Within r²SCAN on r²SCAN+rVV10 geometries, a surface Pt atom (bonded to 9 Pt, and to C of the adsorbate; 0.2 Å above the adsorbate-free surface's top heavy atom) beside the adsorbed product of the step AlMe2(OiPr) → AlMe(OiPr)* + Me* on clean (111) surface of platinum (coverage 0.94 per nm²) (remark: the program warned about the relaxation's electronic state; the product may have lower forms) is found to have an initial-state Bader charge of Pt (no core hole) of 0.07 e and a q<sub>Bader</sub>(Pt) with the core hole (hole charge included) of 0.09 e.

Interstitial Pt in Ta4N3 [I4/mmm] (vacancy-ordered rock-salt structure) was studied in r²SCAN, where its Bader charge on Pt equals -1.48 e, its μ(Pt) equals 0 μB, its Ω<sub>rel</sub> equals 18.2 Å^3, its closest Pt-Ta contact equals 2.40 Å and its closest Pt-N contact equals 3.08 Å.

Vacancy-mediated migration of platinum in tetragonal IrO<sub>2</sub> [No. 136] (on Ir's site, paired with a vacancy of Ir) was studied in r²SCAN (remark: a structure wasn't relaxed in its final electronic state), where its Bader charge on Pt at the saddle point equals 1.68 e, its transition-state platinum magnetic moment equals 0.01 μB, its saddle-point relaxation volume equals 2.2 Å^3 and its shortest Pt–O separation in the transition-state geometry equals 1.96 Å.

Interstitial platinum diffusion in hexagonal TaN [No. 187] was studied in r²SCAN, where its Bader charge on Pt at the saddle point equals -0.57 e, its transition-state platinum magnetic moment equals 0 μB, its saddle-point relaxation volume equals 30.8 Å^3, its shortest Pt–N separation in the transition-state geometry equals 1.92 Å and its shortest Pt–Ta separation in the transition-state geometry equals 2.31 Å.

Within r²SCAN, Pt<sub>B</sub> in hexagonal TaB<sub>2</sub> [No. 191] is found to have a Bader charge on Pt of -1.76 e, a μ(Pt) of 0 μB, an Ω<sub>rel</sub> of 16.8 Å^3 and a closest Pt-B contact of 2.01 Å.

an extra Pt atom in amorphous Si2N2O (charge +3, mean over cells' lowest sites) was studied in r²SCAN (remark: a learned potential made the glass; charge or spin leaves the guest in some cells; the guest binds to a flaw of the glass in some cells), where its Bader charge on the Pt atom equals 0.83 e and its M<sub>tot</sub> equals 1 μB.

Within r²SCAN, Pt on Ti's site in TiTaN2 [I41/amd] (an ordered alloy) is found to have a Bader charge on Pt of -0.02 e, a μ(Pt) of 0 μB, an Ω<sub>rel</sub> of 8.6 Å^3 and a closest Pt-N contact of 1.96 Å.

Within r²SCAN, Pt<sub>Pd</sub> in hexagonal Pd<sub>2</sub>Si [No. 189] (the lowest of the inequivalent sites) is found to have a Bader charge on Pt of -1.20 e, a μ(Pt) of 0 μB, an Ω<sub>rel</sub> of 0.8 Å^3, a closest Pt-Si contact of 2.39 Å and a closest Pt-Pd contact of 2.84 Å.